formula	symmetry	case	experimental value	method	remark	result
chromium telluride (Cr3Te)	Fm-3m, cubic	-	-	PBEsol	doubtful	density of states within about 0.2 eV of the Fermi level 1.154 states/eV per atom; mean Fermi velocity 2.442 10⁵ m/s; spin polarisation near the Fermi level 53.35 %; largest spin moment on one atom 1.692 μB
platinum iridium silicide (PtIrSi)	F-43m, cubic	-	-	optB88-vdW	-	density of states within about 0.2 eV of the Fermi level 0.296 states/eV per atom; mean Fermi velocity 10.49 10⁵ m/s
Hf-Ni-Cu compound Hf2NiCu	Amm2, orthorhombic	-0.5% (001) biaxial strain	-	PBE	-	density of states within about 0.2 eV of the Fermi level 0.976 states/eV per atom; mean Fermi velocity 2.182 10⁵ m/s; energy relative to the unstrained cell -0.200 meV/atom; mean in-plane stress, positive in tension -1.135 GPa
C1 O1 Zr2	R-3m, rhombohedral	-	-	PBEsol	-	density of states within about 0.2 eV of the Fermi level 0.299 states/eV per atom; mean Fermi velocity 6.443 10⁵ m/s
B1 cadmium(II) telluride	-	-	CdTe (F-43m): shear modulus 13.9 GPa (polycrystal); CdTe (cubic, F-43m): Young's modulus 36.52 GPa; CdTe (zincblende, F-43m): Poisson's ratio 0.41, longitudinal speed of sound 3.4 km/s (300 K)	PBEsol	-	density of states within about 0.2 eV of the Fermi level 0.434 states/eV per atom; mean Fermi velocity 5.809 10⁵ m/s; shear modulus (Hill average) 21.81 GPa; Young's modulus (Hill average) 57.99 GPa; Poisson's ratio (Hill average) 0.329; longitudinal speed of sound in a polycrystal 3.406 km/s
bcc Fe	Im-3m	-	ordered moment 2.2 μB (bcc, for Fe, 0 K, neutron diffraction)	PBEsol	-	density of states within about 0.2 eV of the Fermi level 0.915 states/eV per atom; mean Fermi velocity 4.155 10⁵ m/s; spin polarisation near the Fermi level 47.52 %; largest spin moment on one atom 2.130 μB
titanium tantalum niobium carbide (TiTaNbC3)	P3m1, trigonal	+2.25% (10-10) biaxial strain	-	PBE	-	density of states within about 0.2 eV of the Fermi level 0.325 states/eV per atom
Au-Cu-Sn compound AuCuSn2	Pmma, orthorhombic	+3% strain along the [010] axis, no transverse cell relaxation	-	PBE	-	density of states within about 0.2 eV of the Fermi level 0.376 states/eV per atom; energy relative to the unstrained cell 5.280 meV/atom; uniaxial stress, positive in tension 2.612 GPa
Sc-Zn compound ScZn2	P6/mmm, hexagonal	3 GPa	-	PBEsol	-	density of states within about 0.2 eV of the Fermi level 0.704 states/eV per atom; mean Fermi velocity 4.663 10⁵ m/s
LuNi2Si2	I4/mmm	on the lattice of HfNi2Si2	-	MS2	-	density of states within about 0.2 eV of the Fermi level 0.725 states/eV per atom
Li-Cu-Sn compound Li2CuSn	F-43m, cubic	fixed Li2AuSn cell	-	PBEsol	-	density of states within about 0.2 eV of the Fermi level 0.281 states/eV per atom; mean Fermi velocity 9.455 10⁵ m/s
Li-Ni-Sn compound LiNi2Sn	Fm-3m, cubic	-	-	PBEsol	-	density of states within about 0.2 eV of the Fermi level 0.597 states/eV per atom; mean Fermi velocity 5.474 10⁵ m/s
scandium tantalum oxide (ScTaO2)	Pnnm, orthorhombic	(100) in-plane biaxial strain of +1%, no out-of-plane cell relaxation	-	PBE	-	density of states within about 0.2 eV of the Fermi level 0.304 states/eV per atom
Rh-Co compound RhCo4	I4/mmm, tetragonal	-	-	PBEsol	-	density of states within about 0.2 eV of the Fermi level 1.321 states/eV per atom; spin polarisation near the Fermi level -41.05 %; largest spin moment on one atom 1.660 μB
C1 Ge1 Se1 Sn1	R3m, rhombohedral	2 GPa	-	optB88-vdW	-	density of states within about 0.2 eV of the Fermi level 0.399 states/eV per atom; mean Fermi velocity 7.110 10⁵ m/s
rubidium lanthanum copper oxide (RbLaCuO3)	Imm2, orthorhombic	8 GPa	-	PW91	-	density of states within about 0.2 eV of the Fermi level 0.157 states/eV per atom
nickel monoaluminide	R-3m, rhombohedral	-	-	r2SCAN	-	density of states within about 0.2 eV of the Fermi level 0.379 states/eV per atom; mean Fermi velocity 6.633 10⁵ m/s; energy relative to the P213 structure 239.8 meV/atom
O2 Te1 V2	I4_1md, tetragonal	-	-	r2SCAN	-	density of states within about 0.2 eV of the Fermi level 0.752 states/eV per atom; spin polarisation near the Fermi level 72.90 %; largest spin moment on one atom 1.639 μB
titanium monoaluminide	P-6m2, hexagonal	-	-	r2SCAN	-	density of states within about 0.2 eV of the Fermi level 1.157 states/eV per atom; mean Fermi velocity 3.192 10⁵ m/s
tantalum niobium chromium nitride (Ta2NbCrN4)	P3m1, trigonal	+3.6% (0001) biaxial strain	-	PBEsol	doubtful	density of states within about 0.2 eV of the Fermi level 0.498 states/eV per atom
Ag-Co-Al compound AgCoAl	I4mm, tetragonal	+4.5% (001) biaxial strain	-	revPBE	-	density of states within about 0.2 eV of the Fermi level 0.514 states/eV per atom
ordered NiGe0.5Si0.5	Pmn2_1, orthorhombic	fixed Pd2GeSi cell	-	RPBE	-	density of states within about 0.2 eV of the Fermi level 0.454 states/eV per atom
indium metal	P6_3/mmc, hexagonal	-	-	PBE	doubtful	density of states within about 0.2 eV of the Fermi level 0.488 states/eV per atom; mean Fermi velocity 11.12 10⁵ m/s
Ti-Au compound TiAu2	I4/mmm, tetragonal	-	-	LAK	-	density of states within about 0.2 eV of the Fermi level 0.432 states/eV per atom; mean Fermi velocity 3.309 10⁵ m/s; spin polarisation near the Fermi level 43.84 %; largest spin moment on one atom 0.392 μB